Relaxed structures from a DFT study of these cases:
- a 2-atom Au cluster on hydroxylated monoclinic HfO2(-111), with 2.3 terminal OH and 2.3 bridging OH per nm²
- a single Au adatom on hydroxylated monoclinic HfO2(-111), with 2.3 terminal OH and 2.3 bridging OH per nm²
- a 3-atom Au cluster on hydroxylated monoclinic HfO2(-111), with 2.3 terminal OH and 2.3 bridging OH per nm²
- a 4-atom Au cluster on hydroxylated monoclinic HfO2(-111), with 2.3 terminal OH and 2.3 bridging OH per nm²
- a 5-atom Au cluster on hydroxylated monoclinic HfO2(-111), with 2.3 terminal OH and 2.3 bridging OH per nm²
- a 6-atom Au cluster on hydroxylated monoclinic HfO2(-111), with 2.3 terminal OH and 2.3 bridging OH per nm²

They can include metastable forms and reference structures, such as a clean host or a free molecule. Learned potentials proposed many of the starting structures, and made any amorphous part.

A slab (AuH12Hf36O78, net moment 1 μB), relaxed in r2SCAN+rVV10 with the first 45 atoms held:
127
Lattice="11.8704 0 0 -4.9449 11.0328 0 0 0 29.8" pbc="T T F"
H 5.752 0.768 2.002
H 0.146 4.445 2.002
H 6.412 8.123 2.002
O 6.536 0.736 2.554
O 0.931 4.414 2.554
O 7.197 8.091 2.554
H 7.313 2.318 2.788
H 1.708 5.995 2.788
H -3.897 9.673 2.788
O 7.826 3.063 3.194
O 2.221 6.74 3.194
O -3.384 10.418 3.194
O 10.59 0.437 3.717
O 4.985 4.115 3.717
O -0.62 7.792 3.717
O 4.18 0.523 3.891
O -1.425 4.201 3.891
O 4.84 7.878 3.891
O 1.743 1.993 4.308
Hf 9.5 2.306 4.263
O 8.008 5.67 4.308
Hf 3.895 5.984 4.263
O 2.403 9.348 4.308
Hf -1.71 9.662 4.263
Hf 6.26 0.164 4.484
O 8.253 0.694 4.527
Hf 3.756 2.563 4.467
Hf 0.655 3.842 4.484
O 2.648 4.372 4.527
Hf -1.849 6.241 4.467
Hf 6.92 7.519 4.484
O -2.957 8.05 4.527
Hf 4.416 9.918 4.467
Hf 0.508 0.409 4.787
Hf 6.773 4.087 4.787
Hf 1.168 7.764 4.787
O 5.818 2.115 5.187
O 0.212 5.793 5.187
O 6.478 9.47 5.187
O -0.556 2.245 5.378
O 5.71 5.923 5.378
O 0.105 9.6 5.378
O 8.502 3.201 5.728
O 2.897 6.879 5.728
O -2.708 10.556 5.728
O 3.694 2.764 6.434
O -1.904 6.444 6.439
O 4.36 10.12 6.433
O 6.612 0.147 6.781
O 1.009 3.832 6.791
O 7.273 7.502 6.791
O 0.204 0.297 6.938
O 6.467 3.979 6.942
O 0.864 7.648 6.944
Hf 5.491 1.977 7.29
Hf -0.115 5.659 7.298
Hf 6.152 9.334 7.295
Hf -0.271 2.278 7.547
Hf 0.39 9.632 7.547
O 4.224 0.407 7.62
O -1.381 4.091 7.619
Hf 5.99 5.959 7.573
O 4.882 7.768 7.613
O 9.626 1.687 7.676
O 4.013 5.359 7.681
O -1.584 9.03 7.681
Hf 8.508 3.498 7.752
Hf 2.912 7.175 7.752
Hf -2.698 10.842 7.753
Hf 8.36 0.12 7.979
Hf 2.752 3.789 7.99
Hf -2.856 7.467 7.993
O 2.431 9.155 8.349
O 1.768 1.79 8.351
O 8.029 5.478 8.357
O 7.232 1.956 8.495
O 1.63 5.632 8.534
O -3.978 9.303 8.509
O 4.537 2.994 8.831
O 5.215 10.37 8.837
O -1.065 6.659 8.858
O -0.274 2.545 9.583
O 5.978 6.221 9.606
O 0.381 9.881 9.581
O 8.803 3.526 9.916
O 3.217 7.223 9.925
O -2.408 10.875 9.924
O 2.398 3.64 10.093
O -3.184 7.334 10.094
O 3.085 11.027 10.067
Hf 1.473 1.677 10.505
Hf 7.711 5.363 10.513
Hf 2.129 9.045 10.508
O 5.6 1.365 10.724
Hf 7.588 1.926 10.803
Hf 4.498 3.182 10.79
O 0.016 5.075 10.833
Hf 2.014 5.623 10.782
Hf -1.12 6.885 10.819
O 6.244 8.749 10.768
Hf -3.63 9.276 10.818
Hf 5.162 10.595 10.798
O 0.245 0.097 11.004
Hf -1.271 3.475 11.036
O 6.505 3.753 11
O 0.891 7.448 10.965
Hf -0.604 10.812 11.042
Hf 4.981 7.168 11.12
O 4.072 5.167 11.302
O 9.661 1.584 11.409
O -1.549 8.915 11.411
O 3.26 1.652 11.585
O -2.35 5.334 11.571
O 3.924 9.101 11.556
O 0.399 2.685 12.117
O 6.688 6.375 12.114
O 1.072 10.055 12.107
H 7.198 7.107 12.542
H 1.589 10.801 12.509
H 0.891 3.405 12.556
O 7.297 1.327 12.725
O -3.9 8.704 12.747
O 1.835 5.087 12.832
H 2.632 4.665 13.176
H 8.075 1.297 13.288
Au 3.036 7.113 13.299
H -3.115 8.68 13.3

A slab (AuH12Hf36O78, net moment 1 μB), relaxed in r2SCAN+rVV10 with the first 45 atoms held:
127
Lattice="11.8704 0 0 -4.9449 11.0328 0 0 0 29.8" pbc="T T F"
H 5.752 0.768 2.002
H 0.146 4.445 2.002
H 6.412 8.123 2.002
O 6.536 0.736 2.554
O 0.931 4.414 2.554
O 7.197 8.091 2.554
H 7.313 2.318 2.788
H 1.708 5.995 2.788
H -3.897 9.673 2.788
O 7.826 3.063 3.194
O 2.221 6.74 3.194
O -3.384 10.418 3.194
O 10.59 0.437 3.717
O 4.985 4.115 3.717
O -0.62 7.792 3.717
O 4.18 0.523 3.891
O -1.425 4.201 3.891
O 4.84 7.878 3.891
O 1.743 1.993 4.308
Hf 9.5 2.306 4.263
O 8.008 5.67 4.308
Hf 3.895 5.984 4.263
O 2.403 9.348 4.308
Hf -1.71 9.662 4.263
Hf 6.26 0.164 4.484
O 8.253 0.694 4.527
Hf 3.756 2.563 4.467
Hf 0.655 3.842 4.484
O 2.648 4.372 4.527
Hf -1.849 6.241 4.467
Hf 6.92 7.519 4.484
O -2.957 8.05 4.527
Hf 4.416 9.918 4.467
Hf 0.508 0.409 4.787
Hf 6.773 4.087 4.787
Hf 1.168 7.764 4.787
O 5.818 2.115 5.187
O 0.212 5.793 5.187
O 6.478 9.47 5.187
O -0.556 2.245 5.378
O 5.71 5.923 5.378
O 0.105 9.6 5.378
O 8.502 3.201 5.728
O 2.897 6.879 5.728
O -2.708 10.556 5.728
O 3.7 2.772 6.433
O -1.907 6.45 6.439
O 4.363 10.125 6.433
O 6.614 0.149 6.782
O 1.006 3.832 6.795
O 7.28 7.503 6.795
O 0.207 0.298 6.942
O 6.468 3.977 6.939
O 0.866 7.654 6.943
Hf 5.492 1.977 7.294
Hf -0.129 5.666 7.314
Hf 6.16 9.333 7.297
Hf -0.268 2.279 7.547
Hf 6 5.958 7.546
Hf 0.392 9.635 7.545
O 4.221 0.415 7.602
O -1.384 4.088 7.618
O 4.888 7.771 7.605
O 9.626 1.682 7.674
O 4.019 5.36 7.676
Hf 2.914 7.182 7.742
O -1.581 9.036 7.689
Hf 8.509 3.493 7.752
Hf -2.697 10.847 7.752
Hf 8.362 0.121 7.981
Hf 2.758 3.791 7.979
Hf -2.836 7.465 8.013
O 2.434 9.158 8.345
O 1.773 1.796 8.351
O 8.028 5.471 8.361
O 7.231 1.948 8.499
O 1.639 5.634 8.513
O -3.97 9.303 8.515
O 5.211 10.359 8.849
O 4.544 3.001 8.851
O -1.067 6.661 8.876
O -0.278 2.529 9.58
O 5.968 6.213 9.58
O 0.394 9.936 9.567
O 8.792 3.508 9.914
O 3.222 7.213 9.902
O -2.408 10.894 9.922
O 2.418 3.662 10.088
O -3.186 7.33 10.114
O 3.091 11.025 10.082
Hf 1.471 1.678 10.502
Hf 7.724 5.354 10.508
Hf 2.135 9.056 10.494
O 0.007 5.055 10.743
Hf 1.986 5.633 10.726
O 5.592 1.404 10.754
Hf 7.586 1.929 10.81
Hf 4.487 3.214 10.814
O 6.254 8.751 10.754
Hf -3.618 9.284 10.814
Hf 5.155 10.574 10.812
Hf -1.123 6.891 10.897
O 0.91 7.468 10.889
O 0.244 0.096 11.009
Hf -1.269 3.472 11.035
O 6.494 3.777 11.008
Hf 5.007 7.157 11.045
Hf -0.599 10.831 11.037
O 9.666 1.572 11.41
O 4.003 5.256 11.427
O -1.543 8.946 11.386
O 3.257 1.674 11.578
O -2.367 5.293 11.55
O 3.921 9.024 11.571
O 0.413 2.698 12.111
O 6.672 6.385 12.103
O 1.08 10.063 12.092
H 7.195 7.13 12.505
H 1.594 10.804 12.507
H 0.915 3.405 12.556
O 7.308 1.338 12.734
O -3.883 8.668 12.731
O 1.643 5.247 12.791
H 8.091 1.307 13.29
H -3.093 8.588 13.274
H 2.408 5.323 13.371
Au -0.159 6.349 13.561

A slab (AuH12Hf36O78, net moment 1 μB), relaxed in r2SCAN+rVV10 with the first 45 atoms held:
127
Lattice="11.8704 0 0 -4.9449 11.0328 0 0 0 29.8" pbc="T T F"
H 5.752 0.768 2.002
H 0.146 4.445 2.002
H 6.412 8.123 2.002
O 6.536 0.736 2.554
O 0.931 4.414 2.554
O 7.197 8.091 2.554
H 7.313 2.318 2.788
H 1.708 5.995 2.788
H -3.897 9.673 2.788
O 7.826 3.063 3.194
O 2.221 6.74 3.194
O -3.384 10.418 3.194
O 10.59 0.437 3.717
O 4.985 4.115 3.717
O -0.62 7.792 3.717
O 4.18 0.523 3.891
O -1.425 4.201 3.891
O 4.84 7.878 3.891
O 1.743 1.993 4.308
Hf 9.5 2.306 4.263
O 8.008 5.67 4.308
Hf 3.895 5.984 4.263
O 2.403 9.348 4.308
Hf -1.71 9.662 4.263
Hf 6.26 0.164 4.484
O 8.253 0.694 4.527
Hf 3.756 2.563 4.467
Hf 0.655 3.842 4.484
O 2.648 4.372 4.527
Hf -1.849 6.241 4.467
Hf 6.92 7.519 4.484
O -2.957 8.05 4.527
Hf 4.416 9.918 4.467
Hf 0.508 0.409 4.787
Hf 6.773 4.087 4.787
Hf 1.168 7.764 4.787
O 5.818 2.115 5.187
O 0.212 5.793 5.187
O 6.478 9.47 5.187
O -0.556 2.245 5.378
O 5.71 5.923 5.378
O 0.105 9.6 5.378
O 8.502 3.201 5.728
O 2.897 6.879 5.728
O -2.708 10.556 5.728
O 3.696 2.76 6.434
O -1.907 6.449 6.434
O 4.363 10.124 6.434
O 6.611 0.147 6.788
O 1.003 3.825 6.784
O 7.274 7.509 6.793
O 0.204 0.297 6.938
O 6.47 3.974 6.939
O 0.864 7.654 6.94
Hf 5.491 1.978 7.296
Hf -0.117 5.656 7.294
Hf 6.155 9.337 7.299
Hf -0.274 2.276 7.541
Hf 5.997 5.955 7.546
O 4.229 0.412 7.63
O -1.383 4.089 7.618
O 4.889 7.768 7.619
Hf 0.392 9.63 7.558
O 9.62 1.68 7.677
O 4.02 5.359 7.671
Hf 2.909 7.173 7.75
O -1.585 9.04 7.684
Hf 8.509 3.491 7.753
Hf -2.692 10.852 7.755
Hf 8.356 0.113 7.987
Hf 2.754 3.797 7.978
Hf -2.851 7.474 7.991
O 2.437 9.15 8.349
O 1.758 1.796 8.352
O 8.034 5.471 8.351
O 7.229 1.946 8.511
O 1.632 5.63 8.497
O -3.963 9.319 8.514
O 4.554 3.016 8.844
O -1.062 6.678 8.842
O 5.204 10.359 8.848
O -0.292 2.527 9.578
O 5.982 6.203 9.577
O 0.387 9.861 9.593
O 8.789 3.521 9.924
O 3.201 7.197 9.919
O -2.39 10.924 9.955
O 2.424 3.661 10.066
O -3.198 7.326 10.084
O 3.077 11.008 10.086
Hf 1.433 1.693 10.499
Hf 7.736 5.365 10.507
Hf 2.132 9.023 10.508
O -0.012 5.049 10.727
O 6.265 8.747 10.739
O 5.553 1.396 10.776
Hf 7.573 1.916 10.811
Hf 4.506 3.255 10.805
Hf 1.978 5.599 10.802
Hf -1.113 6.874 10.804
Hf -3.607 9.291 10.823
Hf 5.149 10.564 10.81
O 0.229 0.097 10.986
Hf -1.278 3.468 11.041
O 6.506 3.773 11.002
Hf 5.011 7.154 11.036
O 0.905 7.43 11.002
Hf -0.592 10.794 11.081
O -1.538 8.873 11.343
O 9.649 1.566 11.403
O 4.056 5.254 11.408
O 3.212 1.791 11.635
O -2.344 5.33 11.575
O 3.933 9.011 11.57
O 0.395 2.709 12.105
O 6.68 6.386 12.099
O 1.114 10.036 12.095
H 0.917 3.46 12.498
H 7.199 7.126 12.511
H 1.607 10.783 12.524
O 7.298 1.339 12.737
O 1.692 4.991 12.722
O 7.966 8.681 12.736
H 8.082 1.31 13.292
H 2.472 4.955 13.282
H -3.14 8.709 13.319
Au 2.887 0.453 13.384

A slab (AuH12Hf36O78, net moment 1 μB), relaxed in PBEsol with the first 45 atoms held:
127
Lattice="11.8704 0 0 -4.9449 11.0328 0 0 0 29.8" pbc="T T F"
H 5.752 0.768 2.002
H 0.146 4.445 2.002
H 6.412 8.123 2.002
O 6.536 0.736 2.554
O 0.931 4.414 2.554
O 7.197 8.091 2.554
H 7.313 2.318 2.788
H 1.708 5.995 2.788
H -3.897 9.673 2.788
O 7.826 3.063 3.194
O 2.221 6.74 3.194
O -3.384 10.418 3.194
O 10.59 0.437 3.717
O 4.985 4.115 3.717
O -0.62 7.792 3.717
O 4.18 0.523 3.891
O -1.425 4.201 3.891
O 4.84 7.878 3.891
O 1.743 1.993 4.308
Hf 9.5 2.306 4.263
O 8.008 5.67 4.308
Hf 3.895 5.984 4.263
O 2.403 9.348 4.308
Hf -1.71 9.662 4.263
Hf 6.26 0.164 4.484
O 8.253 0.694 4.527
Hf 3.756 2.563 4.467
Hf 0.655 3.842 4.484
O 2.648 4.372 4.527
Hf -1.849 6.241 4.467
Hf 6.92 7.519 4.484
O -2.957 8.05 4.527
Hf 4.416 9.918 4.467
Hf 0.508 0.409 4.787
Hf 6.773 4.087 4.787
Hf 1.168 7.764 4.787
O 5.818 2.115 5.187
O 0.212 5.793 5.187
O 6.478 9.47 5.187
O -0.556 2.245 5.378
O 5.71 5.923 5.378
O 0.105 9.6 5.378
O 8.502 3.201 5.728
O 2.897 6.879 5.728
O -2.708 10.556 5.728
O 3.702 2.777 6.432
O -1.904 6.454 6.438
O 4.366 10.129 6.432
O 6.614 0.153 6.782
O 1.006 3.836 6.796
O 7.281 7.506 6.795
O 0.211 0.298 6.939
O 6.472 3.978 6.937
O 0.87 7.655 6.94
Hf 5.491 1.973 7.287
Hf -0.13 5.662 7.307
Hf 6.159 9.33 7.29
Hf -0.265 2.283 7.546
Hf 6.003 5.962 7.544
Hf 0.396 9.639 7.543
O 4.218 0.416 7.592
O -1.387 4.088 7.608
O 4.885 7.771 7.595
O 9.627 1.686 7.681
O 4.02 5.364 7.684
Hf 2.91 7.184 7.744
O -1.579 9.04 7.695
Hf 8.505 3.495 7.754
Hf -2.701 10.848 7.754
Hf 8.364 0.126 7.982
Hf 2.76 3.796 7.982
Hf -2.834 7.47 8.014
O 2.428 9.161 8.347
O 1.767 1.798 8.353
O 8.021 5.473 8.364
O 7.23 1.948 8.501
O 1.639 5.635 8.513
O -3.97 9.303 8.518
O 4.544 2.997 8.845
O 5.212 10.355 8.843
O -1.064 6.662 8.869
O -0.281 2.535 9.578
O 5.967 6.227 9.577
O 0.392 9.948 9.564
O 8.79 3.511 9.914
O 3.219 7.216 9.903
O -2.409 10.893 9.922
O 2.424 3.666 10.083
O -3.179 7.334 10.106
O 3.097 11.03 10.075
Hf 1.468 1.68 10.504
Hf 7.719 5.36 10.512
Hf 2.131 9.062 10.498
O 0.006 5.061 10.73
Hf 1.988 5.639 10.718
O 5.592 1.415 10.765
Hf 7.589 1.935 10.799
Hf 4.484 3.214 10.807
O 6.256 8.762 10.764
Hf -3.614 9.288 10.804
Hf 5.152 10.573 10.804
Hf -1.124 6.889 10.89
O 0.91 7.473 10.903
O 0.244 0.098 11.017
Hf -1.265 3.474 11.038
O 6.493 3.78 11.014
Hf 5.012 7.159 11.048
Hf -0.593 10.832 11.042
O 9.663 1.577 11.415
O 3.998 5.261 11.432
O -1.546 8.949 11.398
O -2.365 5.298 11.544
O 3.259 1.678 11.568
O 3.924 9.03 11.561
O 0.421 2.711 12.101
O 6.681 6.406 12.09
O 1.091 10.086 12.079
H 0.927 3.46 12.516
H 7.222 7.192 12.471
H 1.622 10.87 12.471
O 7.31 1.266 12.711
O 7.987 8.593 12.708
O 1.633 5.154 12.767
H 8.121 1.206 13.241
H -3.068 8.485 13.228
H 2.417 5.228 13.341
Au -0.159 6.281 13.535

A slab (AuH12Hf36O78, net moment 1 μB), relaxed in rev-vdW-DF2 with the first 45 atoms held:
127
Lattice="11.8704 0 0 -4.9449 11.0328 0 0 0 29.8" pbc="T T F"
H 5.752 0.768 2.002
H 0.146 4.445 2.002
H 6.412 8.123 2.002
O 6.536 0.736 2.554
O 0.931 4.414 2.554
O 7.197 8.091 2.554
H 7.313 2.318 2.788
H 1.708 5.995 2.788
H -3.897 9.673 2.788
O 7.826 3.063 3.194
O 2.221 6.74 3.194
O -3.384 10.418 3.194
O 10.59 0.437 3.717
O 4.985 4.115 3.717
O -0.62 7.792 3.717
O 4.18 0.523 3.891
O -1.425 4.201 3.891
O 4.84 7.878 3.891
O 1.743 1.993 4.308
Hf 9.5 2.306 4.263
O 8.008 5.67 4.308
Hf 3.895 5.984 4.263
O 2.403 9.348 4.308
Hf -1.71 9.662 4.263
Hf 6.26 0.164 4.484
O 8.253 0.694 4.527
Hf 3.756 2.563 4.467
Hf 0.655 3.842 4.484
O 2.648 4.372 4.527
Hf -1.849 6.241 4.467
Hf 6.92 7.519 4.484
O -2.957 8.05 4.527
Hf 4.416 9.918 4.467
Hf 0.508 0.409 4.787
Hf 6.773 4.087 4.787
Hf 1.168 7.764 4.787
O 5.818 2.115 5.187
O 0.212 5.793 5.187
O 6.478 9.47 5.187
O -0.556 2.245 5.378
O 5.71 5.923 5.378
O 0.105 9.6 5.378
O 8.502 3.201 5.728
O 2.897 6.879 5.728
O -2.708 10.556 5.728
O 3.696 2.771 6.447
O 4.36 10.123 6.448
O -1.911 6.449 6.454
O 6.617 0.149 6.797
O 1.009 3.832 6.811
O 7.285 7.502 6.812
O 0.208 0.293 6.958
O 6.47 3.974 6.955
O 0.867 7.651 6.959
Hf 5.492 1.975 7.31
Hf -0.13 5.665 7.33
Hf 6.16 9.331 7.313
O 4.218 0.413 7.626
Hf -0.266 2.278 7.573
O -1.387 4.085 7.642
Hf 6.002 5.957 7.572
O 4.884 7.768 7.63
Hf 0.394 9.634 7.57
O 9.625 1.675 7.694
O 4.018 5.354 7.694
O -1.581 9.029 7.709
Hf 8.503 3.485 7.772
Hf 2.908 7.174 7.762
Hf -2.703 10.839 7.772
Hf 8.361 0.114 8.015
Hf 2.756 3.785 8.013
Hf -2.837 7.458 8.049
O 1.77 1.791 8.386
O 8.025 5.466 8.396
O 2.431 9.153 8.379
O 7.226 1.941 8.536
O 1.634 5.627 8.55
O -3.974 9.295 8.553
O 4.547 2.993 8.89
O -1.064 6.651 8.918
O 5.215 10.351 8.887
O -0.288 2.514 9.621
O 5.959 6.202 9.622
O 0.384 9.923 9.608
O 3.223 7.203 9.941
O 8.794 3.497 9.953
O -2.407 10.881 9.961
O 2.418 3.651 10.135
O 3.091 11.016 10.129
O -3.186 7.319 10.164
Hf 2.134 9.046 10.544
Hf 1.47 1.666 10.552
Hf 7.721 5.343 10.558
O 5.591 1.393 10.803
O 0.005 5.041 10.791
Hf 1.985 5.625 10.786
O 6.254 8.737 10.804
Hf 7.586 1.92 10.873
Hf 4.483 3.201 10.866
O 0.905 7.46 10.941
Hf -3.618 9.274 10.876
Hf 5.152 10.559 10.864
Hf -1.127 6.875 10.954
O 0.242 0.086 11.075
Hf -1.271 3.455 11.099
O 6.491 3.768 11.074
Hf 5.004 7.139 11.109
Hf -0.601 10.815 11.101
O 9.662 1.559 11.484
O 3.995 5.244 11.501
O -1.548 8.933 11.461
O 3.254 1.659 11.646
O 9.497 5.276 11.621
O 3.918 9.009 11.639
O 0.414 2.68 12.179
O 6.675 6.373 12.168
O 1.084 10.052 12.156
H 0.92 3.397 12.631
H 7.203 7.131 12.576
H 1.603 10.806 12.577
O 7.299 1.321 12.808
O 7.977 8.65 12.805
O 1.633 5.215 12.858
H 8.087 1.291 13.374
H -3.098 8.573 13.359
H 2.394 5.307 13.458
Au -0.179 6.365 13.662

A slab (Au2H12Hf36O78), relaxed in r2SCAN+rVV10 with the first 45 atoms held:
128
Lattice="11.8704 0 0 -4.9449 11.0328 0 0 0 29.8" pbc="T T F"
H 5.752 0.768 2.002
H 0.146 4.445 2.002
H 6.412 8.123 2.002
O 6.536 0.736 2.554
O 0.931 4.414 2.554
O 7.197 8.091 2.554
H 7.313 2.318 2.788
H 1.708 5.995 2.788
H -3.897 9.673 2.788
O 7.826 3.063 3.194
O 2.221 6.74 3.194
O -3.384 10.418 3.194
O 10.59 0.437 3.717
O 4.985 4.115 3.717
O -0.62 7.792 3.717
O 4.18 0.523 3.891
O -1.425 4.201 3.891
O 4.84 7.878 3.891
O 1.743 1.993 4.308
Hf 9.5 2.306 4.263
O 8.008 5.67 4.308
Hf 3.895 5.984 4.263
O 2.403 9.348 4.308
Hf -1.71 9.662 4.263
Hf 6.26 0.164 4.484
O 8.253 0.694 4.527
Hf 3.756 2.563 4.467
Hf 0.655 3.842 4.484
O 2.648 4.372 4.527
Hf -1.849 6.241 4.467
Hf 6.92 7.519 4.484
O -2.957 8.05 4.527
Hf 4.416 9.918 4.467
Hf 0.508 0.409 4.787
Hf 6.773 4.087 4.787
Hf 1.168 7.764 4.787
O 5.818 2.115 5.187
O 0.212 5.793 5.187
O 6.478 9.47 5.187
O -0.556 2.245 5.378
O 5.71 5.923 5.378
O 0.105 9.6 5.378
O 8.502 3.201 5.728
O 2.897 6.879 5.728
O -2.708 10.556 5.728
O 3.693 2.753 6.436
O -1.908 6.447 6.436
O 4.363 10.12 6.436
O 6.611 0.147 6.783
O 1.002 3.824 6.783
O 7.276 7.51 6.793
O 0.203 0.296 6.937
O 6.468 3.971 6.941
O 0.863 7.65 6.939
Hf 5.488 1.979 7.299
Hf -0.119 5.656 7.297
Hf 6.154 9.338 7.302
Hf -0.277 2.276 7.542
Hf 5.998 5.955 7.547
Hf 0.395 9.628 7.548
O 4.23 0.409 7.641
O -1.387 4.088 7.625
O 4.889 7.767 7.627
O 9.616 1.681 7.671
O 4.021 5.357 7.664
Hf 2.91 7.167 7.748
O -1.582 9.042 7.682
Hf 8.505 3.488 7.755
Hf -2.692 10.852 7.756
Hf 8.356 0.111 7.987
Hf 2.753 3.795 7.979
Hf -2.85 7.474 7.995
O 8.036 5.472 8.348
O 2.442 9.148 8.34
O 1.755 1.796 8.351
O 7.221 1.94 8.516
O 1.628 5.629 8.499
O -3.96 9.323 8.515
O 4.55 3.015 8.847
O -1.064 6.68 8.843
O 5.203 10.368 8.845
O -0.3 2.519 9.581
O 5.976 6.183 9.581
O 0.396 9.839 9.587
O 8.777 3.515 9.924
O 3.203 7.191 9.916
O -2.387 10.938 9.97
O 2.417 3.656 10.065
O -3.201 7.319 10.09
O 3.069 10.996 10.089
Hf 1.422 1.698 10.505
Hf 7.729 5.357 10.507
Hf 2.145 9.009 10.503
O -0.019 5.042 10.72
O 6.259 8.738 10.703
O 5.529 1.387 10.782
Hf 7.558 1.909 10.816
Hf 4.495 3.253 10.813
Hf 1.97 5.596 10.803
Hf -1.12 6.867 10.809
Hf -3.617 9.287 10.827
Hf 5.146 10.56 10.81
O 0.222 0.093 10.992
Hf -1.29 3.464 11.043
O 6.494 3.765 11.013
Hf 5.011 7.151 11.038
O 0.9 7.423 10.999
Hf -0.58 10.753 11.063
O -1.543 8.871 11.335
O 9.637 1.56 11.399
O 4.047 5.25 11.411
O -2.351 5.321 11.578
O 3.937 9.002 11.576
O 3.171 1.842 11.688
O 0.375 2.707 12.11
O 6.679 6.387 12.099
O 1.122 10.013 12.088
H 0.899 3.454 12.506
H 7.197 7.122 12.518
H 1.602 10.753 12.535
O 7.287 1.333 12.739
O 1.677 4.988 12.721
O 7.934 8.708 12.727
H 8.064 1.314 13.303
H 2.449 4.96 13.293
Au 3.064 0.609 13.389
H -3.25 8.853 13.396
Au -1.861 9.989 15.221

A slab (Au2H12Hf36O78), relaxed in r2SCAN+rVV10 with the first 45 atoms held:
128
Lattice="11.8704 0 0 -4.9449 11.0328 0 0 0 29.8" pbc="T T F"
H 5.752 0.768 2.002
H 0.146 4.445 2.002
H 6.412 8.123 2.002
O 6.536 0.736 2.554
O 0.931 4.414 2.554
O 7.197 8.091 2.554
H 7.313 2.318 2.788
H 1.708 5.995 2.788
H -3.897 9.673 2.788
O 7.826 3.063 3.194
O 2.221 6.74 3.194
O -3.384 10.418 3.194
O 10.59 0.437 3.717
O 4.985 4.115 3.717
O -0.62 7.792 3.717
O 4.18 0.523 3.891
O -1.425 4.201 3.891
O 4.84 7.878 3.891
O 1.743 1.993 4.308
Hf 9.5 2.306 4.263
O 8.008 5.67 4.308
Hf 3.895 5.984 4.263
O 2.403 9.348 4.308
Hf -1.71 9.662 4.263
Hf 6.26 0.164 4.484
O 8.253 0.694 4.527
Hf 3.756 2.563 4.467
Hf 0.655 3.842 4.484
O 2.648 4.372 4.527
Hf -1.849 6.241 4.467
Hf 6.92 7.519 4.484
O -2.957 8.05 4.527
Hf 4.416 9.918 4.467
Hf 0.508 0.409 4.787
Hf 6.773 4.087 4.787
Hf 1.168 7.764 4.787
O 5.818 2.115 5.187
O 0.212 5.793 5.187
O 6.478 9.47 5.187
O -0.556 2.245 5.378
O 5.71 5.923 5.378
O 0.105 9.6 5.378
O 8.502 3.201 5.728
O 2.897 6.879 5.728
O -2.708 10.556 5.728
O 3.7 2.769 6.435
O -1.91 6.447 6.439
O 4.362 10.121 6.436
O 6.613 0.152 6.786
O 1.006 3.827 6.784
O 7.274 7.503 6.789
O 0.205 0.293 6.943
O 6.468 3.975 6.939
O 0.865 7.652 6.943
Hf 5.489 1.982 7.299
Hf -0.121 5.661 7.304
Hf 6.154 9.332 7.299
Hf -0.268 2.277 7.543
Hf 5.991 5.958 7.541
Hf 0.392 9.634 7.547
O 4.222 0.414 7.618
O -1.381 4.088 7.622
O 4.882 7.768 7.626
O 9.626 1.684 7.674
O 4.014 5.361 7.67
O -1.583 9.036 7.681
Hf 8.514 3.493 7.752
Hf 2.904 7.169 7.755
Hf -2.697 10.844 7.754
Hf 8.361 0.116 7.985
Hf 2.751 3.794 7.985
Hf -2.844 7.465 8.006
O 1.771 1.798 8.345
O 2.435 9.154 8.349
O 8.024 5.475 8.352
O 7.237 1.954 8.507
O 1.624 5.624 8.512
O -3.97 9.293 8.514
O 4.542 3.012 8.847
O 5.209 10.365 8.844
O -1.063 6.678 8.859
O -0.279 2.516 9.58
O 5.968 6.193 9.582
O 0.393 9.905 9.573
O 8.806 3.54 9.922
O 3.188 7.203 9.923
O -2.414 10.893 9.918
O 2.411 3.652 10.089
O -3.178 7.302 10.127
O 3.087 11.012 10.088
Hf 1.473 1.674 10.506
Hf 7.691 5.354 10.495
Hf 2.13 9.047 10.506
O 5.594 1.399 10.726
O 6.248 8.735 10.719
Hf 7.583 1.931 10.805
Hf 4.479 3.214 10.813
O -0.047 5.07 10.767
Hf 1.964 5.598 10.811
Hf -1.094 6.924 10.85
Hf -3.624 9.281 10.817
Hf 5.155 10.556 10.809
O 0.234 0.088 11
O 6.49 3.77 11.003
Hf 4.987 7.149 11.043
O 0.895 7.458 10.983
Hf -0.6 10.834 11.036
Hf -1.254 3.424 11.051
O 9.657 1.559 11.406
O 4.042 5.246 11.4
O -1.544 8.947 11.353
O 3.264 1.662 11.577
O 3.921 9.014 11.578
O 9.458 5.232 11.659
O 0.424 2.691 12.104
O 6.668 6.393 12.1
O 1.073 10.07 12.092
H 0.93 3.439 12.516
H 7.178 7.143 12.503
H 1.584 10.809 12.511
O 7.29 1.354 12.729
O 1.683 5.004 12.727
O 7.948 8.731 12.733
H 8.06 1.328 13.303
H 2.442 4.997 13.316
H -3.183 8.646 13.35
Au -1.918 6.232 13.457
Au -1.276 7.7 15.331
